Computed values

1. clean GaN(10-10), O atom (in CHO2; bonded to C, and to Ga of the surface; one of 2 alike) of reacted HCOOH (split into CHO2 (on Ga) and H (on N)), adsorbed at a surface density of 1.01 × 10¹⁴ per cm²: HSE06 ΔSCF on r2SCAN+rVV10 geometries (remark: not checked against measurements; other products may be lower) chemical shift ΔEb of the oxygen 1s binding energy relative to oxygen bonded to carbon in HCOOH vapour -1.22 eV
2. a-InGaZnO4 model prepared by cooling at 270 K/ps, O atom (of those within 4 Å) whose 1s level changes most at an O vacancy holding one H (charge -1; with two electrons trapped on metals): r2SCAN ΔSCF (remark: not checked against measurements; a learned potential made the glass; without the cell's charged background, about 0.2 eV higher per unit of positive charge; most sites may ionize in a larger cell; some sites aren't minima in HSE06; some sites include a lasting rearrangement of the glass; most sites are probably less stable than at charge +1) average O 1s chemical shift from the mean oxygen binding energy in the defect-free film (26 sites) -0.28 eV, ΔBE(O 1s) relative to the O mean in the defect-free film (min of 26 sites) -1.50 eV, maximum ΔEB(O 1s) over 26 sites, referenced to the mean for O in the defect-free film 0.81 eV, chemical shift of the O 1s binding energy with respect to its average in the defect-free film, averaged over the 3 O atoms bound to 1 Ga and 2 Zn 0.02 eV, chemical shift of the O 1s binding energy with respect to its average in the defect-free film, averaged over the 4 O atoms bound to 1 In and 2 Ga -0.04 eV
3. amorphous Al2O3 film on amorphous SiO2, O atom (bonded to 3 Al at 1.78 to 1.84 Å; 2.5 Å from the defect's centre; 5.3 Å into the amorphous Al2O3 from the interface) at an O vacancy (charge 0; 5.2 Å into the amorphous Al2O3 from the interface) in a stack: HSE06 ΔSCF (remark: atoms' shifts narrowly missed their lab check; one small model of the interface) O 1s CLS vs. the same atom with the defect absent -0.31 eV
4. layer of (100)-oriented o-Hf0.5Zr0.5O2 with an amorphous SiO2 underlayer, O atom (bonded to 1 Si at 1.60 Å and 1 Hf at 2.00 Å with an angle of 127°; 2.9 Å from the defect's centre; 1.2 Å into the amorphous SiO2 from the interface) at an O vacancy with added N (charge -1; 0.8 Å into the orthorhombic Hf0.5Zr0.5O2 from the interface) in a stack: r2SCAN ΔSCF on HSE06 geometries (remark: atoms' shifts narrowly missed their lab check; one small model of the interface; the alloy is an ordered stand-in; includes this model's interface dipole) O 1s XPS shift relative to the mean line of pristine orthorhombic Hf0.5Zr0.5O2 -0.17 eV
5. amorphous oxide with a metal composition of In:Ga:Zn = 2:3:1, O atom (neighbours Ga at 1.83 Å (which has 4 O), Zn at 1.95 Å (4 O), Zn at 1.98 Å (4 O); 2.85 Å from the defect) at an O vacancy with one H 3.9 Å away (charge -1; as H on metal; the missing O was bonded to 1 In, 2 Ga and 1 Zn; the metals nearest to the vacant site are Zn at 1.5 Å, Ga at 1.8 Å, Ga at 2.1 Å, Zn at 2.6 Å and In at 3.6 Å): HSE06 ΔSCF on r2SCAN geometries (remark: not checked against measurements; a learned potential made the glass; metals trap two of the electrons, and in HSE06 such forms are almost never as stable as charge +1; without the cell's charged background, about 0.2 eV higher per unit of positive charge) O 1s binding energy relative to the average for oxygen in the defect-free film -0.46 eV
6. baddeleyite (zirconia), Nb(Zr)-Ga(Zr) pair, charge 0, atom: O with 1 Ga at 2.02 Å, 1 Nb at 2.05 Å and 1 Zr at 2.13 Å, 2.0 Å from the defect: r2SCAN ΔSCF (remark: such values missed their lab check) O 1s XPS chemical shift vs. the equivalent site in the defect-free crystal 0.06 eV, O 1s binding energy minus its site-averaged value in the defect-free lattice -0.16 eV, initial-state term of ΔEB(O 1s) (defective minus perfect crystal, same site) 0.25 eV, screening contribution to the O 1s binding-energy shift with respect to the corresponding site in the pristine crystal -0.19 eV
7. hydroxylated hexagonal La2O3(0001), with 10.0 OH per nm², surface O atom (bonded to 2 La, and to Ta of the adsorbate; 0.1 Å below the adsorbate-free surface's top heavy atom) beside the adsorbed product of the step O-H* + Ta(NtBu)(NEt2)3 → O-Ta(NtBu)(NEt2)2* + HNEt2, coverage 0.83 per nm²: r2SCAN ΔSCF on r2SCAN+rVV10 geometries (remark: its lab check passed, but had no case like this; one of several forms of this termination; the surface is metastable, as it has a lower form; the substrate's O line converged slowly; the product may have lower forms; a little less sure, as it converged slowly) O 1s chemical shift referenced to the substrate's own O 1s line 0.69 eV, O 1s final-state shift vs. the substrate line 0.17 eV
8. adsorbate-free Pt (111) facet, O atom (in C6H5CoO; bonded to C) of the adsorbed product of the step CoCp(CO)2 → Co(C5H5)(CO)* + CO*, adsorbed at a surface density of 0.94 × 10¹⁴ per cm²: r2SCAN ΔSCF on r2SCAN+rVV10 geometries (remark: not checked against measurements; not fully relaxed in its magnetic state; the product may have lower forms) ΔEB(O 1s) + Φ(adsorbate-free surface), relative to gaseous (C5H5)Co(CO)2, O bonded to C -2.15 eV, initial-state part of the O 1s shift (relative to O bonded to C in gaseous CoCp(CO)2, after adding the adsorbate-free surface's work function) 0.56 eV, final-state (screening) part of the O 1s shift (relative to O bonded to C in gaseous CoCp(CO)2, after adding the adsorbate-free surface's work function) -2.71 eV
9. Al2O3 on cation-terminated In0.5Ga0.5As(001), O atom (bonded to 1 Si at 1.64 Å and 1 Al at 1.91 Å with an angle of 123°; bonded to the added Si; 0.4 Å into the amorphous Al2O3 from the interface) at a Ga dangling bond (backed by two As and one O) with Si in place of the Ga (charge +1; spin moment 1 μB; 0.5 Å into the In0.5Ga0.5As from the interface) in a stack: HSE06 ΔSCF (remark: atoms' shifts narrowly missed their lab check; one small model of the interface; the alloy is an ordered stand-in; the mean of any spin-split line; the defect has rebonded away from its first site) O 1s CLS vs. the same atom with the defect absent 1.00 eV
10. amorphous HfO2 film on amorphous Al2O3, O atom (bonded to 1 H at 0.98 Å and 2 Hf at 2.17 to 2.26 Å; bonded to the added H; 2.1 Å into the amorphous HfO2 from the interface) at interstitial H (charge +1; 1.9 Å into the amorphous HfO2 from the interface) in a stack: r2SCAN ΔSCF on HSE06 geometries (remark: atoms' shifts narrowly missed their lab check; one small model of the interface; includes a wider rearrangement of the stack) O 1s CLS vs. the same atom with the defect absent 1.67 eV
11. amorphous oxide with a metal composition of In:Ga:Zn = 1:2:1, O atom (neighbours Ga at 1.88 Å (which has 4 O), Ga at 1.94 Å (5 O), Ga at 1.96 Å (4 O); 3.22 Å from the defect) at an O vacancy holding one H (charge +1; as H on metal; the missing O was bonded to 1 In and 2 Ga; nearest metals Ga at 1.8 Å, Ga at 2.2 Å, In at 3.3 Å, In at 3.4 Å and Ga at 3.5 Å): r2SCAN ΔSCF (remark: not checked against measurements; a learned potential made the glass; without the cell's charged background, about 0.2 eV higher per unit of positive charge) O 1s binding energy relative to the average for oxygen in the defect-free film 0.78 eV
12. amorphous HfO2 on amorphous In3GaZn2O8, O atom (bonded to 2 Hf at 2.08 to 2.10 Å and 1 In at 2.13 Å; 1.9 Å from the defect's centre; 0.9 Å into the amorphous HfO2 from the interface) at an O vacancy (charge +2; 0.7 Å into the amorphous In3GaZn2O8 from the interface) in a stack: PBEsol ΔSCF on HSE06 geometries (remark: atoms' shifts narrowly missed their lab check; one small model of the interface) O 1s CLS vs. the same atom with the defect absent 0.61 eV, O 1s ΔBE, initial-state part (with defect minus without, same atom) 0.74 eV, core-hole screening contribution to the O 1s shift with respect to the same atom in the absence of the defect -0.13 eV
13. bare (101) surface of anatase TiO2, O atom (bonded to C, and to Ti of the surface; one of 2 alike) of intact adsorbed Mo(CO)6, adsorbed at a surface density of 0.86 × 10¹⁴ per cm²: PBEsol ΔSCF on r2SCAN+rVV10 geometries (remark: not checked against measurements) ΔEB(O 1s) vs. O bonded to C in gas-phase molybdenum hexacarbonyl -0.41 eV
14. amorphous oxide with a metal composition of In:Ga:Zn = 1:3:6, hydroxyl's O at an O vacancy holding two H (charge +2): HSE06 ΔSCF on r2SCAN geometries (remark: a learned potential made the glass; without the cell's charged background, about 0.2 eV higher per unit of positive charge; some sites aren't minima in HSE06; some sites include a lasting rearrangement of the glass) average O 1s chemical shift from the mean oxygen binding energy in the defect-free film (8 sites) 1.58 eV, ΔBE(O 1s) relative to the O mean in the defect-free film (min of 8 sites) 1.00 eV, maximum ΔEB(O 1s) over 8 sites, referenced to the mean for O in the defect-free film 2.12 eV
15. (-111)-oriented monoclinic HfO2 after surface hydroxylation (2.3 × 10¹⁴ terminal and 2.3 × 10¹⁴ bridging OH groups/cm²), O atom (in C4H11O3Si; bonded to H and Si) of the adsorbed product of the step O-Si(OEt)3* + H2O → O-Si(OH)(OEt)2* + EtOH (earlier: Si(OEt)4 binds at O-H and loses OEt as EtOH), adsorbed at a surface density of 0.76 × 10¹⁴ per cm²: r2SCAN ΔSCF on r2SCAN+rVV10 geometries (remark: not checked against measurements; the product may have lower forms) O 1s binding energy shift relative to O bonded to 2 H in gas-phase H2O -2.96 eV, initial-state contribution to the oxygen 1s chemical shift from oxygen with 2 bonded hydrogen neighbours in H2O vapour -0.62 eV, final-state term of ΔBE(O 1s) vs. gas-phase H2O (reference O bonded to 2 H) -2.34 eV
16. (100)-oriented Si0.5Ge0.5 in the 2×1 dimer reconstruction with one chemisorbed Cl at every dimer atom, O atom (bonded to O, and to Si of the surface; O-O 1.51 Å, O-surface Si 1.76 Å) of intact adsorbed O2, adsorbed at a surface density of 0.82 × 10¹⁴ per cm²: r2SCAN ΔSCF on r2SCAN+rVV10 geometries (remark: not checked against measurements; one random arrangement of the alloy; at best metastable, as a reacted form is lower; a bond of the surface opens; less sure, as electrons probably drifted into a level that the hole pulls down) O 1s binding energy shift relative to O bonded to 2 H in gas-phase H2O -2.98 eV, final-state term of ΔBE(O 1s) vs. gas-phase H2O (reference O bonded to 2 H) -5.47 eV
17. amorphous oxide with a metal composition of In:Ga:Zn = 3:1:1, O atom (neighbours Ga at 1.84 Å (which has 4 O), In at 2.17 Å (6 O), In at 2.19 Å (6 O)), quenched structure 8, no defects: HSE06 ΔSCF on r2SCAN geometries (remark: not checked against measurements; a learned potential made the glass) O 1s binding energy relative to the average for oxygen in the defect-free film 0.26 eV
18. HfO2 layer on the (001) surface of silicon, O atom (bonded to 1 H at 0.96 Å and 2 Hf at 2.13 to 2.18 Å; bonded to the added H; 2.3 Å into the amorphous HfO2 from the interface) at an O vacancy with added H (charge +1; 1.7 Å into the amorphous HfO2 from the interface) in a stack: r2SCAN ΔSCF on HSE06 geometries (remark: atoms' shifts narrowly missed their lab check; one small model of the interface; atoms move off their sites; the passivant doesn't stay bonded at the defect) O 1s chemical shift from the average binding energy in the bulk-like region of the amorphous HfO2 in the absence of the defect 1.83 eV
19. amorphous HfO2 film on amorphous InGaZn4O7, O atom (bonded to 1 Ga at 1.88 Å, 2 Zn at 1.97 to 2.02 Å and 1 Hf at 2.30 Å; 2.6 Å from the defect's centre; 0.8 Å into the amorphous InGaZn4O7 from the interface) at an O vacancy with added F (charge +1; 1.8 Å into the amorphous HfO2 from the interface) in a stack: r2SCAN ΔSCF on HSE06 geometries (remark: atoms' shifts narrowly missed their lab check; one small model of the interface) O 1s CLS vs. the same atom with the defect absent 0.31 eV
20. m-phase HfO2(001) contacted on both sides by Ti3AlC(001), O atom (bonded to 3 Hf at 2.01 to 2.22 Å; 2.9 Å from the defect's centre; 4.8 Å into the monoclinic HfO2(001) from the electrode's outer plane) at Cl on O's site (2.2 Å into the monoclinic HfO2(001) from the electrode's outer plane) in a stack: r2SCAN ΔSCF (remark: atoms' shifts narrowly missed their lab check; one small model of the interface; the stack's own moments are left out) O 1s CLS vs. the same atom with the defect absent -0.27 eV
21. clean GaAs(110), O atom (bonded to O, and to As of the surface) of intact adsorbed O3, adsorbed at a surface density of 0.74 × 10¹⁴ per cm²: r2SCAN ΔSCF on r2SCAN+rVV10 geometries (remark: not checked against measurements; at best metastable, as a reacted form is lower; a bond of the surface opens; less sure, as electrons probably drifted into a level that the hole pulls down) ΔBE(O 1s) vs. O bonded to O in O3(g) -4.67 eV, final-state term of the O 1s CLS (ref. O bound to O in gas-phase O3) -3.58 eV
22. amorphous In-Zn oxide (In:Zn = 2:1), O atom (neighbours In at 2.07 Å (which has 5 O), In at 2.13 Å (5 O), In at 2.17 Å (5 O), In at 2.42 Å (6 O); 3.99 Å from the defect) at an O vacancy (charge +2; the missing O was bonded to 2 In and 1 Zn; nearest metals Zn at 1.5 Å, In at 2.1 Å, Zn at 2.7 Å, In at 2.9 Å and Zn at 3.1 Å): r2SCAN ΔSCF (remark: not checked against measurements; a learned potential made the glass; without the cell's charged background, about 0.2 eV higher per unit of positive charge) O 1s binding energy relative to the average for oxygen in the defect-free film -0.20 eV
23. amorphous Ga-Zn mixed oxide with a molar Ga-to-Zn ratio of 1:5, O atom (neighbours Zn at 1.92 Å (which has 4 O), Zn at 1.92 Å (3 O), Zn at 1.99 Å (4 O), Zn at 2.08 Å (4 O)), quenched structure 5, no defects: LAK ΔSCF on r2SCAN geometries (remark: not checked against measurements; a learned potential made the glass) O 1s binding energy relative to the average for oxygen in the defect-free film -0.51 eV
24. amorphous Ga-Zn oxide (Ga:Zn = 2:1), O atom (neighbours Ga at 1.83 Å (which has 4 O), Ga at 1.85 Å (4 O), Zn at 1.96 Å (4 O)), defect-free, quenched sample 8: LAK ΔSCF on r2SCAN geometries (remark: not checked against measurements; a learned potential made the glass) O 1s binding energy relative to the average for oxygen in the defect-free film 0.11 eV
25. HfO2/SiO2 on s-Si0.75Ge0.25(001) (pseudomorphic to Si), O atom (bonded to 1 Si at 1.57 Å and 1 Hf at 2.10 Å with an angle of 139°; 2.6 Å from the defect's centre; 1.8 Å into the amorphous SiO2 from the SiO2/HfO2 interface nearest the channel's lower face) at interstitial H (charge -1; 2.0 Å into the amorphous SiO2 from the Si0.75Ge0.25/SiO2 interface at the channel's lower face) in a stack: HSE06 ΔSCF (remark: atoms' shifts narrowly missed their lab check; one small model of the interface; the alloy is an ordered stand-in; atoms move off their sites) O 1s XPS peak shift on the binding-energy scale, measured from the mean position inside the defect-free amorphous SiO2 covering the top of the channel -1.87 eV
26. rutile germanium dioxide [P4_2/mnm, No. 136], Si(Ge)-F(O) pair, charge +1, atom: O with 1 Si at 1.70 Å and 2 Ge at 1.89 Å, 1.7 Å from the defect: r2SCAN ΔSCF (remark: such values missed their lab check) O 1s binding energy shift with respect to the pristine bulk 0.86 eV, initial-state contribution to the O 1s core-level shift relative to the perfect crystal 0.55 eV, final-state contribution to the O 1s core-level shift relative to the perfect crystal 0.31 eV
27. In2O3 in the amorphous state, O atom (neighbours In at 2.05 Å (which has 4 O), In at 2.09 Å (5 O), In at 2.10 Å (6 O); 2.91 Å from the defect) at an O vacancy (charge 0; the missing O was bonded to 4 In; nearest metals In at 1.9 Å, In at 2.1 Å, In at 2.3 Å, In at 2.8 Å and In at 3.9 Å): LAK ΔSCF on r2SCAN geometries (remark: not checked against measurements; a learned potential made the glass; the structure isn't a minimum in HSE06; it may ionize in a larger cell) O 1s binding energy relative to the average for oxygen in the defect-free film -0.24 eV
28. amorphous In-Zn oxide (In:Zn = 1:2), O atom (neighbours Zn at 1.93 Å (which has 4 O), In at 2.05 Å (5 O), In at 2.13 Å (6 O); 3.23 Å from the defect) at an O vacancy (charge +2; the missing O was bonded to 3 Zn; nearest metals Zn at 2.1 Å, Zn at 2.2 Å, Zn at 2.8 Å, Zn at 2.8 Å and Zn at 3.2 Å): HSE06 ΔSCF on r2SCAN geometries (remark: not checked against measurements; a learned potential made the glass; without the cell's charged background, about 0.2 eV higher per unit of positive charge) O 1s binding energy relative to the average for oxygen in the defect-free film -0.90 eV
29. amorphous Ga-Zn mixed oxide with a molar Ga-to-Zn ratio of 1:1, O atom (of a hydroxyl; neighbours Ga at 1.83 Å (which has 4 O), Ga at 2.04 Å (5 O); H at 0.968 Å; 0.97 Å from the defect) at an O vacancy holding two H (charge +2; as one H on metal and a hydroxyl; the missing O was bonded to 2 Ga and 1 Zn; nearest metals Ga at 1.7 Å, Ga at 1.9 Å, Zn at 2.3 Å, Zn at 2.7 Å and Ga at 3.4 Å): HSE06 ΔSCF on r2SCAN geometries (remark: a learned potential made the glass; without the cell's charged background, about 0.2 eV higher per unit of positive charge) O 1s binding energy relative to the average for oxygen in the defect-free film 1.98 eV
30. amorphous In-Ga-Zn oxide (In:Ga:Zn = 1:1:2), O atom (neighbours Zn at 1.86 Å (which has 3 O), Ga at 1.87 Å (4 O), Ga at 1.89 Å (4 O); 3.33 Å from the defect) at an O vacancy (charge +2; the missing O was bonded to 2 In and 1 Ga; nearest metals In at 2.3 Å, In at 2.3 Å, Ga at 3.2 Å, Ga at 3.3 Å and Ga at 3.3 Å): r2SCAN ΔSCF (remark: not checked against measurements; a learned potential made the glass; includes a lasting rearrangement of the glass; without the cell's charged background, about 0.2 eV higher per unit of positive charge) O 1s binding energy relative to the average for oxygen in the defect-free film 0.97 eV
31. gaseous dichlorodioxotungsten (WO2Cl2), O atom (bonded to W; one of 2 alike), isolated gas-phase molecule: all-electron r2SCAN ΔSCF on r2SCAN+rVV10 geometries (remark: its lab check passed, but lacked some of these elements) O 1s binding energy shift relative to O bonded to 2 H in gas-phase H2O -1.74 eV
32. alpha-quartz silica, Li(i)-Hf(Si) pair, charge +1, atom: O with 1 Si at 1.63 Å, 1 Hf at 1.97 Å and 1 Li at 1.98 Å, 2.0 Å from the defect: HSE06 ΔSCF on r2SCAN geometries (remark: such values missed their lab check) O 1s binding energy shift with respect to the pristine bulk 0.60 eV